{"compound": "interstitial H atom in the vicinity of the a-Y2O3/a-SiO2 interface", "system": "depth of 1.3 Å in amorphous SiO2 from interface 1, 1 O neighbor(s) in charge state +1, 1 Si neighbor(s) in charge state -1", "method": "TASK", "remark": "one site in one model; one charge is only metastable; includes a wider rearrangement of the stack; not converged with the cell's size; the same calculation in HSE06 missed its lab check", "(0/-1) charge transition level above the a-Y2O3 VBM [eV]": -0.21}